the reaction CHCHCHC* + O* → CCHCHC* + OH* on Ir(100); rev-vdW-DF2 (remark: this method missed its lab check); activation barrier from the separately adsorbed reactants: 0.78 eV